{"formula": "[Cu(NH₃)₄(H₂O)]2+ cation in aqueous media", "case": "square pyramidal, doublet", "xc": "ωB97M-V/SMD//B3LYP-D4 with 12 explicit outer waters", "total outer-water charge (IAO) [e]": 0.23}
{"formula": "reaction RuH₂(CO)₄(g) → RuH(CO)₄(g) + H(g)", "xc": "B2GP-PLYP-D3(BJ)//ωB97X-D3(BJ)", "remark": "not checked against measurements", "bond dissociation energy at 0 K [eV]": 2.99}
{"formula": "OH-terminated amorphous Al₂O₃ (7.2 OH nm⁻²)", "case": "trimethylamine adsorbed, 1.11 nm² periodic slab model", "xc": "transition-state theory on HSE06-D3(BJ)//r²SCAN+rVV10", "remark": "not checked against measurements; one patch of a glass that a learned potential made; the slab has a lower form", "Arrhenius activation energy Ea,des for desorption of the intact molecule, T = 250 °C [eV]": 1.19, "log10[k_des,mol (s⁻¹)] at 150 °C": 3.2, "log10[k_des,mol (s⁻¹)] at 250 °C": 6.0, "log10[k_des,mol (s⁻¹)] at 350 °C": 7.8, "log10[k_des,mol (s⁻¹)] at 450 °C": 9.1}
{"formula": "bare RuAl (110) substrate", "case": "surface Ru atom (bonded to 6 Al and 4 Ru, and to C of the adsorbate; 0.1 Å above the adsorbate-free surface's top heavy atom; one of 2 alike) beside reacted tricarbonyl(2,3-dimethylbutadiene)ruthenium (split into C8H10O2Ru (on Al and Ru) and CO (on Ru)), coverage 1.00 × 10¹⁴ cm⁻²", "xc": "RPBE ΔSCF on r²SCAN+rVV10 geometries", "remark": "its lab check passed, but had no case like this; its calibration, in a metal, may not carry over; other products may be lower", "Ru 3d5/2 core-electron binding energy (CEBE) from EF on a scale anchored to one measured line [eV]": 278.73}
{"formula": "metathesis reaction Ga(CH₃)₃ + AlH(CH₃)₂ → GaH(CH₃)₂ + Al(CH₃)₃ in the gas phase", "xc": "PBE0-D3(BJ)//ωB97X-D3(BJ)", "remark": "not checked against measurements", "reaction enthalpy ΔHr (298 K) [kJ mol⁻¹]": -12.0}
{"formula": "H2O/2OH defect from one additional water molecule in a-InGaZnO₄ (270 K/ps quench)", "case": "mean over sites beside voids, Fermi level at the conduction band minimum, against water vapour", "xc": "DFT-r2SCAN", "remark": "a learned potential made the glass; not checked against measurements, and a related check on crystals missed; without dispersion", "formation energy (charge 0, as two hydroxyls) [eV]": -1.62, "formation energy (charge 0, as a whole molecule) [eV]": -0.97}
{"formula": "amorphous indium gallium zinc oxide with an atomic ratio of In:Ga:Zn = 2:3:1", "case": "O atom (bonded to 1 In, 1 Ga and 1 Zn; 3.46 Å from the defect) at interstitial H (charge -1; as a hydroxyl; nearest metals Zn at 2.5 Å, Ga at 2.6 Å, In at 2.8 Å, In at 2.9 Å and In at 3.0 Å)", "xc": "DFT-r2SCAN", "remark": "such values missed their lab check; a learned potential made the glass; metals trap two of the electrons, and in HSE06 such forms are almost never as stable as charge +1; includes a lasting rearrangement of the glass", "¹⁷O QCC (C_Q) [MHz]": 5.77, "quadrupolar asymmetry": 0.19}
{"formula": "an O vacancy near the interface of monoclinic HfO2(001) on amorphous SiO2", "case": "0.7 Å into the monoclinic HfO2 from interface 1, at a site bonded to 2 Hf", "xc": "DFT-HSE06", "remark": "one site in one model; this method missed its lab check", "Et − Ev (+1/0), a-SiO₂ [eV]": 5.06, "conduction band minimum of amorphous SiO₂ minus the (+1/0) charge transition level [eV]": 2.42}
{"formula": "FeB-type titanium monosilicide", "sg": "Pnma, no. 62", "xc": "optB88-vdW//rev-vdW-DF2", "ΔHf(298 K), harmonic approximation [eV/atom]": -0.695}
{"formula": "the gas-phase reaction Si3H8 → SiH3SiSiH3 + H2", "xc": "ωB97M-V//PBE0-D3(BJ)", "remark": "not checked against measurements", "heat of reaction, ΔH, at 298 K [kJ mol⁻¹]": 223.6}
{"formula": "aluminium nitride", "sg": "F4̄3m, no. 216", "case": "helium interstitial at an intrinsic-type stacking fault with (111) fault plane, defect charge of 0", "xc": "HSE06 on r²SCAN geometries (VASP)", "remark": "not checked against measurements", "defect–fault interaction energy at the energetically preferred fault site, negative if attractive [eV]": -0.332}
{"formula": "otherwise H-terminated Si(001)-2×1", "case": "band of the Si-Si stretch of SiH3 bonded to Si (mixed with the motion of the slab's own bonds; one mode per cell) at the reacting site after the step Si2H6(g) → Si2H5* + H* (at the two atoms of one dimer (bare Si and bare Si)), slab model with a cell area of 2.4 nm²", "xc": "DFT-PBEsol", "remark": "the product may have lower forms", "⟨d⟩ of the stretching bonds [angstrom]": 2.339}
{"formula": "Cl/GaAs(110) with 13.3 Cl atoms nm⁻² adsorbed on the originally clean surface", "case": "removal of one surface atom as GaCl3(g), in-plane supercell area: 1.35 nm2", "xc": "r²SCAN+rVV10", "remark": "not checked against measurements; a rebuilt layer, which a real surface needn't reach; an upper bound", "removal energy at the easiest site found, with any ligands taken from the surface [eV]": 1.10}
{"formula": "gallium-doped wurtzite Zn₀.₆₇Mg₀.₃₃O (12.5% of the cation sites) with 6.25% compensating cation vacancies", "case": "fully relaxed, single Zn₂₃Mg₁₆Ga₆O₄₈ SQS", "xc": "DFT-PBEsol", "remark": "not checked against measurements", "thickness-extensional coupling factor squared, k_t² [%]": 18.0}
{"formula": "single Ir dopant replacing a host atom 2.1 Å under the Cu(111) surface", "xc": "BEEF-vdW on rescaled rev-vdW-DF2 geometries", "remark": "the same calculation in rev-vdW-DF2 missed its lab check on pure metals", "ΔE_sub (Ir from Ir(s), Cu to Cu(s)) [eV]": 0.38, "E_seg (vs. equivalent site 4.1 Å deep, negative when this site is preferred) [eV]": 0.19}
{"formula": "germanium-I", "case": "B at a substitutional site, defect charge of -1", "xc": "DFT-PBEsol", "remark": "from a small supercell, whose images affect the defect strongly; the host's gap nearly or wholly closes in this functional", "diagonal element of the isotropic on-site force-constant matrix of B [eV/Å²]": 10.9}
{"formula": "Ir(CH3C(O)CC(CH3)O)(acac)2 adsorbed on Ir(111) precovered with 23.6 B per nm²", "case": "1.61 nm² cell, acac: acetylacetonate", "xc": "rev-vdW-DF2", "remark": "this method missed its lab check on clean surfaces; the surface itself rearranges; the layer rearranges into a higher form than its reference, and a lower one may exist; the search may have missed a lower arrangement of the layer", "ΔEf [Ir(s), CH₄(g), H₂O(g), H₂(g) reference] [eV]": 13.14, "change in adsorption energy relative to the clean surface (positive = weaker binding) [eV]": -1.51}
{"formula": "a-SiO₂ with CH₃ bonded to surface Si at 4.1 groups/nm²", "case": "Hf atom (bonded to 4 O, and to O of the surface) of intact adsorbed Hf(OMe)4, coverage 0.69 × 10¹⁴ cm⁻²", "xc": "PBEsol ΔSCF on r²SCAN+rVV10 geometries", "remark": "not checked against measurements; one small patch, and a learned potential made the glass; less sure for a transition metal in a compound", "core-level Hf 4f7/2 binding-energy shift (relative to Hf bonded to 4 O in gaseous Hf(OMe)4) [eV]": -0.13}
{"formula": "gas-phase dissociative electron attachment e⁻ + tmeda → CH3NCH2CH2N(CH3)2 + CH3⁻", "case": "parent molecule: tetramethylethylenediamine", "xc": "B2GP-PLYP-D3(BJ)//ωB97X-D3(BJ)", "remark": "not checked against measurements", "0 K thermochemical threshold energy [eV]": 3.22}
{"formula": "β-Si3N4(0001) with 6.0 NH2 and 6.0 NH per nm², after adsorbing 2.7 HCl per nm²", "case": "1.50 nm² cell", "xc": "r²SCAN+rVV10", "mean Bader charge before modification of surface Si bonded to 1 Cl of the added atoms [e]": 3.22, "⟨q_Bader⟩ after modification, surface Si coordinated by 1 added Cl [e]": 3.17, "avg. Si-N back bond length, surface before modification, intact bonds, surface Si with 1 added Cl [angstrom]": 1.724, "final mean length of surviving Si–N back bonds at surface Si coordinated by 1 added Cl [angstrom]": 1.717}
{"formula": "OH-terminated amorphous HfO₂ (6.7 OH nm⁻²)", "case": "reaction HfCl4 → HfCl3* + Cl* at a full inhibitor layer of butanethiol (bound by BuSH + OH* → C4H9S* + H2O; 3.3 per nm²), 1.19 nm² periodic slab model", "xc": "ωB97M-V//r²SCAN+rVV10", "remark": "not checked against measurements; an unconfirmed saddle; one patch of a glass that a learned potential made", "transition-state level, with the zero of energy at the separated reactants [eV]": -1.12, "barrier height measured from the adsorbed state [eV]": 0.59, "transition-state energy difference between the inhibited and uninhibited surfaces (inhibited − uninhibited, each at its best site) [eV]": 1.43}
{"formula": "O-precovered Ru(0001) (0.25 ML, hcp sites, 2×2)", "case": "Cl atom (bonded to 3 Ru of the surface) of reacted SnCl4 (split into Cl3Sn (on O and Ru) and Cl (on Ru)), coverage 0.99 × 10¹⁴ cm⁻²", "xc": "r²SCAN ΔSCF on r²SCAN+rVV10 geometries", "remark": "its lab check passed, but had no case like this; other products may be lower", "Cl 2p3/2 core-electron binding energy (CEBE) from EF on a scale anchored to one measured line [eV]": 198.45}
{"formula": "reaction of adsorbed SiCl with adsorbed H to form adsorbed HCl and adsorbed Si on Ni-terminated δ-Ni₂Si(100) (unit cell with b < a < c)", "xc": "harmonic transition-state theory on rev-vdW-DF2", "remark": "this method missed its lab check on barriers; the surface itself rearranges", "log10 of the reverse rate constant in s⁻¹ at 300 °C, per site at unit coverages": 9.4}
{"formula": "the gas-phase dissociation AsFBr2 → AsFBr + Br", "xc": "PBE0-D3(BJ)//ωB97X-D3(BJ)", "remark": "not checked against measurements", "bond dissociation energy at 0 K [eV]": 2.73}